DFT results

Crystal & Space group & Case & Theory & Remark & Result \\
\hline
Ga5AlN6 & Pm & neutral Ga vacancy (site 1 of 5), 24-atom cell & r²SCAN+D3(BJ) & - & theoretical largest energy gap near the Fermi level 0.684 eV; theoretical gap between the highest occupied and lowest unoccupied levels 0.324 eV \\
Y2PdAs2 & P63mc & (11-20) surface, 8.5 Å film & HSE & doubtful: this k-mesh is coarse for a metal & conduction band minimum below the vacuum level 3.4 eV \\
(110)-oriented Au3Pt surface & Pmmm, orthorhombic & 4.6 Å thick & r²SCAN & - & γ_surf 1.1 J/m2 \\
Ca8Mg2Rh & C2/m & (001) surface, 6.7 Å film & HSE & - & work function 3.0 eV \\
Cu6AgPt & P4/mmm, tetragonal & neutral Pt-on-Ag antisite defect (PtAg), 32-atom cell, μi = μi(pure element) & GGA-PBEsol & - & E_f -0.9 eV \\
(11-20)-oriented BiCuSr surface & R3m, rhombohedral & 9.1 Å thick & SOGGA & doubtful: it includes the strain energy of another functional's geometry & γ_surf 0.7 J/m2 \\
CdBaOS & - & film, in (11-20) orientation,, ~8 Å thick, indexed on the ordered crystal's axes, outermost Ba replaced by Pb & SG4 & - & theoretical band-gap energy 2.5 eV \\
(101)-oriented CaBa8 surface & I4/mmm, tetragonal & 11.2 Å thick & r²SCAN & - & density of states within about 0.2 eV of the Fermi energy 1.815 states/eV per atom \\